Calculated properties

At the SevenNet-0 (machine-learned potential) level, CMnNb (space group No. 30) (ε_[001] = +1.2%, uniaxial) shows an energy relative to the unstrained structure of 0.524 meV per atom and a uniaxial stress σ (positive in tension) of 1.172 GPa.
According to SevenNet-l3i5 (machine-learned potential), Fe3CoPdNi (space group Cm) (+2.4% uniaxial strain along [001], other dimensions held) has an energy relative to the unstrained structure of 4.497 meV per atom and a uniaxial stress σ (positive in tension) of 4.631 GPa.
According to PET-OMAD-S (machine-learned potential), ordered Sn$_{0.75}$Si$_{0.25}$ (space group No. 115) (ε_[110] = +1.6%, uniaxial) has an energy relative to the unstrained structure of 0.979 meV per atom and a uniaxial stress σ (positive in tension) of 0.647 GPa.
According to revPBE, CaGa$_{2}$P$_{2}$ (space group No. 194) ((0001) biaxial strain, ε = +2.4%) has an energy relative to the unstrained structure of 10.41 meV per atom and a mean in-plane stress (negative in compression) of 3.050 GPa.